r²SCAN with semicore states run on InGaZnO4 (amorphous, low density, 5.24 g/cm³), O atom (bonded to 1 In, 1 Ga and 1 Zn at 1.87 to 2.06 Å), defect-free, quenched sample 5 (remark: such values missed their lab check; a learned potential made the glass) finished: electric quadrupole coupling constant C_Q of the O-17 nucleus = 5.05 MHz